{"compound": "Si0.5Ge0.5(100)-2×1 with one H per dimer atom, post-adsorption of 1.6 HF/nm²", "system": "removal of one surface atom as GeH2(g), 1.23 nm^2 surface supercell", "method": "rev-vdW-DF2//r2SCAN+rVV10", "remark": "not checked against measurements; a rebuilt layer, which a real surface needn't reach; an upper bound; one random arrangement of the alloy", "removal energy at the easiest site found, with any ligands taken from the surface [eV]": 3.53}
{"compound": "initially bare Si(100), with buckled dimers (p(2×2)), after adsorbing 3.4 F per nm²", "system": "removal of one surface atom as SiF(g), 1.18 nm² cell", "method": "HSE06//r2SCAN+rVV10", "remark": "not checked against measurements; an upper bound", "removal energy at the easiest site found, with any ligands taken from the surface [eV]": 6.00}
{"compound": "Cu(100) surface carrying 7.9 adsorbed iodine atoms per nm², with no termination before adsorption", "system": "removal of one surface atom as CuI2(g), 1.01 nm^2 surface supercell", "method": "RPBE//r2SCAN+rVV10", "remark": "not checked against measurements; a rebuilt layer, which a real surface needn't reach; an upper bound", "removal energy at the easiest site found, with any ligands taken from the surface [eV]": 0.60}
{"compound": "Al(111) surface carrying 1.2 adsorbed nitrogen atoms per nm², with no termination before adsorption", "system": "removal of one surface atom as Al(g), 0.83 nm^2 surface supercell", "method": "rev-vdW-DF2//r2SCAN+rVV10", "remark": "not checked against measurements; a rebuilt layer, which a real surface needn't reach; an upper bound", "removal energy at the easiest site found, with any ligands taken from the surface [eV]": 3.94}
{"compound": "rearranged bare monoclinic HfO2(001) after adsorption of 11.4 HCl/nm²", "system": "removal of one surface atom as H2O(g), 1.05 nm^2 surface supercell", "method": "HSE06//r2SCAN+rVV10", "remark": "not checked against measurements; a rebuilt layer, which a real surface needn't reach; an upper bound", "removal energy at the easiest site found, with any ligands taken from the surface [eV]": 0.89}
{"compound": "AlN(0001) after 6.0 HF per nm² adsorb on a surface having three Al–NH2 and one Al–NH3 per four top-layer Al atoms", "system": "removal of one surface atom as AlF3(g), 1.00 nm^2 surface supercell", "method": "rev-vdW-DF2//r2SCAN+rVV10", "remark": "not checked against measurements; an upper bound; the polar slab has an unscreened field", "removal energy at the easiest site found, with any ligands taken from the surface [eV]": 7.73}